Calculated properties

non-crystalline Al₂O₃ with 7.2 surface OH groups per square nanometer, inhibitor layer of trichloro(propyl)silane (bound by Si(nPr)Cl3 + H* → SiC3H7Cl2* + HCl), 1.11 nm² supercell by rev-vdW-DF2//r2SCAN+rVV10 (remark: r2SCAN+rVV10 missed its lab check on layers' densities and losses; one patch of a glass that a learned potential made; the slab has a lower form) => incremental reaction energy per molecule from 0 to 0.9 molecules per nm² -0.94 eV, incremental reaction energy per molecule from 0.9 to 1.8 molecules per nm² -0.96 eV, incremental reaction energy per molecule from 1.8 to 2.7 molecules per nm² -0.63 eV, incremental reaction energy per molecule from 2.7 to 3.6 molecules per nm² 0.17 eV